DFT results

According to r²SCAN, the neutral Pt vacancy (VPt) (14-fold site) in Mg<sub>2</sub>Pt<sub>6</sub>B (P4/mmm) (36-site supercell) has an average outward displacement of the defect's nearest neighbors of -0.259 Å and a largest host-atom relaxation distance of 0.259 Å.
According to GGA-PBEsol, Li<sub>2</sub>HCl (R-3m) has a Debye temperature from elastic wave velocities of 520.1 K.
At the GGA-PBEsol level, a neutral Se vacancy in Y2CuSe (P21/m) (32-atom cell) shows an average DOS within approximately ±0.4 eV of the Fermi level of 0.729 states/eV per atom.
According to LDA, InSiS<sub>3</sub> (P-31m) has a computed direct band gap of 1.871 eV.
At the r2SCAN+D3(BJ) level, ZrIBr (Cm) (remark: doubtful: two programs disagree under rVV10) shows a unit-cell edge length a of 15.02 Å.
According to rev-vdW-DF2, CoNiCu (P4/nmm) has a magnetic moment of 0.67 Bohr magnetons per atom.
At the HSE06 level, BaAsF (C2/m) (remark: doubtful: it includes the strain energy of another functional's geometry) shows an enthalpy of formation of -2.38 eV per atom.
According to HSE06, MgMnTe<sub>2</sub> (P-4m2) (remark: not the ground state) has a magnetic moment of 1.25 Bohr magnetons per atom.
According to PET-MAD-S 1.6+D3(BJ) (machine-learned potential), Na<sub>4</sub>TlI<sub>5</sub> (010) (Immm) (13.2 Å slab) has a surface formation energy of 0.17 J/m².
At the MACE-MPA-0 (machine-learned potential) level, Co<sub>5</sub>CuGa<sub>4</sub> (P4/mmm) (remark: without LO-TO splitting) shows a top zone-centre optical mode of 229 cm-1.
At the r²SCAN level, Mo4MgAl19 (P1) (close pair) (remark: doubtful: the reference from which the result counts may be unsound) shows an E(pair) − E(isolated defects) of 0.210 eV.
At the GGA-PBEsol level, O substituting for F in TlMnAlF6 (P312) (1 in 18) shows a substitution energy E<sub>sub</sub> of 1.49 eV.
At the GGA-PBEsol level, Bi<sub>2</sub>Te<sub>2</sub>Se (001) (P2<sub>1</sub>/m) (11.9 Å slab) shows a surface formation energy of 0.41 J/m².
At the r2SCAN+rVV10 level, VTaO<sub>4</sub> (C2/m) shows a highest spin moment of any atom of 1.558 μB.
At the GGA-PBEsol level, substitutional Br on the S site (BrS) in silver copper sulfide (AgCuS) (Cmcm) (substitution level 1/8) shows a computed ε(lowest unoccupied) − ε(highest occupied) of 0.000 eV.
At the LDA level, Pd4CuIn (C2/m) shows an average DOS within approximately ±0.2 eV of the Fermi level of 0.430 states/eV per atom.
According to rev-vdW-DF2, RhPd (P3m1) has an average DOS within approximately ±0.2 eV of the Fermi level of 1.772 states/eV per atom and a ⟨v<sub>F</sub>⟩ of 2.691 10⁵ m/s.
According to GGA-PBEsol, the (11-20) surface of AuInBi (P3m1) (9.4 Å film) (remark: doubtful) has an average DOS within approximately ±0.2 eV of the Fermi level of 0.410 states/eV per atom.
According to SCAN, La<sub>3</sub>Sb<sub>2</sub>S (P-3m1) has an average DOS within approximately ±0.4 eV of the Fermi level of 0.339 states/eV per atom.
At the GGA-PBEsol level, a (001) film of La3Ga2Ge4 (about 8 Å thick (on the ordered crystal's own axes), with Zn for the outermost Ga) shows a computed band-gap energy of 0.00 eV.
At the OFR2 level, Fe3Ni3Pt8In2 (Fmm2) shows an average DOS within approximately ±0.4 eV of the Fermi level of 0.689 states/eV per atom, a spin polarization ratio near the Fermi energy of -40.42 % and a highest spin moment of any atom of 3.191 μB.
According to r²SCAN, substitutional Mn on the Fe site (MnFe) in RbFe<sub>2</sub>Te<sub>3</sub> (C222<sub>1</sub>) (substitution level 1/8) has a spin polarization ratio near the Fermi energy of 2.53 %, a M<sub>tot</sub> per cell of 0.960 μB and a highest spin moment of any atom of 4.138 μB.
At the GGA-PBEsol level, Ir<sub>4</sub>ZnSn<sub>7</sub> (Immm) (near pair) shows an average DOS within approximately ±0.4 eV of the Fermi level of 0.519 states/eV per atom.
At the HSE06 level, substitutional As on the Te site (AsTe) (site 3 of 3) in Ag<sub>2</sub>SnTe<sub>3</sub> (Cc) (substitution level 1/18) shows a computed widest DOS gap near the Fermi level E<sub>F</sub> of 0.298 eV and a computed ε(lowest unoccupied) − ε(highest occupied) of 0.000 eV. Experimentally, undoped Ag2SnTe3 (phase not stated) has a band gap of 0.08 eV (thermal gap, transport).